DFT results

| formula | space group | system | functional | remark | result |
|---|---|---|---|---|---|
| fluorine-terminated m-HfO$_{2}$($\bar{1}$11) with a F surface density of 18.3 nm⁻² | - | ligand transfer F* + BCl3 → Cl* + BFCl2, which hands Cl to a top Hf atom (originally bonded to 5 F and 3 O), 1.31 nm^2 surface supercell | r2SCAN+rVV10 | the starting site has a lower form; the surface is metastable, as it has a lower form | interatomic Cl-Hf distance in the activated complex (bond made by the reaction) 2.45 Å; interatomic B-F distance in the activated complex (bond made by the reaction) 1.43 Å; r(B-Cl) at the TS, bond broken 2.36 Å; r‡(F-Hf), shorter of two cleaved bonds 2.19 Å; F-Hf distance at the transition state, a bond that the reaction breaks, longer of two 3.53 Å; lower bound for the TS imaginary mode (magnitude) 123 1/cm |
| Nb_Si defect 4.9 Å beneath the Ni/Si-terminated (111) surface of NiSi | - | indices refer to a cell with b < a < c | rev-vdW-DF2 | this method missed its lab check on pure metals | formation energy of substitutional Nb on the Si site (referenced to the elemental solids) 1.66 eV |
| OH-terminated α-cristobalite SiO$_{2}$(101), 4.9 single SiOH/nm² | - | reaction O-Hf(C5H5)(NMe2)2* + H2 → O-HfH(C5H5)(NMe2)* + HNMe2 (co-reactant's ligand exchange; following O-H* + HfCp(NMe2)3 → O-Hf(C5H5)(NMe2)2* + HNMe2; the grafted Hf is bonded to one O of the surface), periodic surface cell, 1.63 nm² | ωB97M-V//r2SCAN+rVV10 | not checked against measurements; other bonds change too | ΔE$_{rxn}$ from the separated reactants to the separated products 0.93 eV; E(adsorbed products) − E(separated reactants), before desorption -0.10 eV; desorption energy of the gas-phase product 1.04 eV |
| reaction HI* + O* → OH* + I* on Ru/Si-terminated CsCl-type RuSi(110) | - | - | rev-vdW-DF2 | not checked against measurements | energy change of the surface reaction, each species adsorbed on its own -1.21 eV |
| dmbd adsorbed on Ru(0001) | - | dmbd: 2,3-dimethylbutadiene | rev-vdW-DF2 | this method missed its lab check | ΔE$_{ads}$ (negative for stable adsorption) -2.54 eV; formation energy (reference species: CH$_{4}$(g), H$_{2}$(g)) 3.26 eV |
| Si(111) surface with each topmost Si atom bonded to one H atom | - | etch step (*Si)SiH2F + HF(g) + H2O(g) → *SiH + H2O(g) + SiH2F2(g) (HF breaking the last Si-Si back bond, with H2O as the proton's relay), supercell cross-section 1.15 nm² | r2SCAN+rVV10 | not checked against measurements | energy of co-adsorption of both molecules prior to reaction (exothermic negative) -0.84 eV; ΔE (separated reactants → separated products) -1.30 eV; reaction energy ΔE$_{r}$ (free reactants to adsorbed products, desorption excluded) -1.68 eV; ΔE$_{des}$ for removal of both gas-phase products 0.38 eV |
| Cl on O's site in amorphous Ga-Zn oxide (Ga:Zn = 1:2) | - | at an O site originally bonded to Zn at 1.90 Å, Zn at 1.92 Å, Zn at 1.95 Å, Zn at 2.04 Å, Fermi level at the conduction band minimum, against ½Cl2 and ½O2 | HISS | a learned potential made the glass; not checked against measurements; one site in one model; includes a lasting rearrangement of the glass | defect formation energy, q = +1 2.17 eV |
| Ga1 In1 O4 Zn1 | R3m | Li substituting for In, ordered cell, q = -2, no phonon-electron scattering, isotropic average | HSE06 (partly with r2SCAN force constants) + T-matrix and Boltzmann transport | the same calculation in r2SCAN missed its lab check on dopants that give free carriers; the defect's scattering is probably a little low; the real, disordered material conducts heat much less well; rough, as an atom is too loosely held to be harmonic | lattice thermal conductivity κ$_{L}$ (300 K, 1e17 defects/cm³) 25.4 W/m·K; κ$_{ph}$ (T = 300 K, n$_{def}$ = 1 × 10¹⁸ cm⁻³) 25.3 W/m·K; κ$_{ph}$ (T = 300 K, n$_{def}$ = 1 × 10¹⁹ cm⁻³) 24.5 W/m·K; κ$_{L}$ at room temperature with 1 × 10²⁰ defects/cm³ 19.5 W/m·K; κ$_{lat}$(300 K) at a defect concentration of 1×10²¹ cm⁻³ 9.86 W/m·K |